Computed values

Crystal  Space group  Case  Functional  Lowest zone-center optical phonon frequency (negative if imaginary) [1/cm]
Ba2 O9 Sr1 Ti3  Amm2  -  MACE-MPA-0+D3(BJ) (machine-learned potential)  -87.31
SiZrO4  Cmmm  -  SevenNet-0 (machine-learned potential)  129.4
Zr2Rh4AlAs  R-3m  -  PET-OMAD-S (machine-learned potential)  -25.84
Ge4 S1 Se3  Pm-3m  -  DFT-PBE  -134.7
Ga2 Li1 Pt1  Fm-3m  -  vdW-DF2  104.8
Al3 Ga3 In2 N8  Pm  -  PET-OMAD-S (machine-learned potential)  85.26
Li1 Sb2  Cmcm  -  DFT-PBEsol  -25.16
P2 Ru1 Ta1  Pmm2  -  PET-MAD-S 1.6 (machine-learned potential)  106.2
InSn  P63/mmc  +1% biaxial strain in the (11-20) plane, other dimensions held  DFT-PBEsol  70.59
Al2NP  P3m1  -2% biaxial strain in the (0001) plane  AM05  144.5
wurtzite BP  -  -  GFN1-xTB (tight binding)  191.7
Cd1 Hg1 S2  R3m  -  DFT-PBE  31.63
Mg2 S1 Se1  R-3m  +1.2% biaxial strain in the (11-20) plane  DFT-PBEsol  125.6
Mo1 Se1 Te1  P-6m2  -  PBE+D3(BJ)  31.68
L12 MnPt₃  Pm-3m  -  DFT-r2SCAN  118.9
Au1 Cu2  Fd-3m  -  PET-OMat-S (machine-learned potential)  40.05
Bi  -  sheet  DFT-r2SCAN  116.9
Ag2 Cu1 Sn1  Pmm2  -  SevenNet-l3i5 (machine-learned potential)  48.48
Al1 In1 N2  P3m1  +2.25% uniaxial strain along [1-100], other dimensions held  DFT-PBEsol  144.3
Cu1 Rh1  P-6m2  -  DFT (LDA)  109.7
Mn3AlC  Pm-3m  -  DFT-PBEsol  210.5
Mg2CdZnO4  P4/mmm  at 12 GPa  PET-MAD-S 1.6 (machine-learned potential)  123.0
C1 Ge1 Pb2  P3m1  -  PET-OMat-S (machine-learned potential)  38.54
Mg1 Nb2 O6  P-42₁m  -  SevenNet-0 (machine-learned potential)  -103.8